{"formula": "orthorhombic Ge2Si", "sg": "#44", "case": "at p = 2 GPa", "xc": "GFN1-xTB (tight binding)", "remark": "doubtful: the gap is so narrow that the bands may be inverted", "mean electron effective mass [m_e]": 0.28}
{"formula": "rhombohedral Mg4Zn3O7", "sg": "#160", "case": "at p = 2 GPa", "xc": "DFT (PBE)", "mean electron effective mass [m_e]": 0.32}
{"formula": "tetragonal Hf3ZrO8", "sg": "#115", "case": "-3% biaxial strain parallel to (001)", "xc": "DFT (PBE)", "remark": "doubtful", "mean electron effective mass [m_e]": 1.09}
{"formula": "tetragonal TlGaF4", "sg": "#119", "xc": "r2SCAN meta-GGA", "mean electron effective mass [m_e]": 0.56}